Computed values

Task: estimate the r²SCAN result for Al9Co2La (P6/mmm, no. 191).
Answer: heat of formation -0.21 eV per atom

Q: What does r²SCAN give for Be2La2SiO7 (C2/c, no. 15)?
A: The heat of formation is -3.37 eV per atom.

Task: estimate the r²SCAN result for TaSb2 (C2/m).
Answer: heat of formation -0.18 eV per atom

Q: What does r2SCAN+rVV10 give for Ti4Al2CsN3 (P-3, no. 147) (without spin polarization)?
A: The heat of formation is -1.26 eV per atom.

Task: estimate the r2SCAN+rVV10 result for FeBa2O3I (P4/nmm, no. 129).
Answer: heat of formation -2.41 eV per atom

Q: What does r²SCAN give for SrPbYTaO6 (R3)?
A: The heat of formation is -3.03 eV per atom.

Task: estimate the r2SCAN+U+rVV10 result for V2Cu2O7 (Cmcm, no. 63).
Answer: heat of formation -1.72 eV per atom

Task: estimate the r²SCAN result for Ti2SiN (P6_3/mmc, no. 194).
Answer: heat of formation -1.31 eV per atom

Q: What does r²SCAN give for ZnMgSe2 (P-4m2, no. 115)?
A: The heat of formation is -1.14 eV per atom.

Task: estimate the r²SCAN result for CuNi2Ge3 (Cmmm, no. 65).
Answer: heat of formation -0.04 eV per atom

Task: estimate the r2SCAN+U result for MoCs3O5 (Ibam, no. 72).
Answer: heat of formation -1.93 eV per atom

Task: estimate the r²SCAN result for ZrEu4N4 (C2/c, no. 15).
Answer: heat of formation -1.29 eV per atom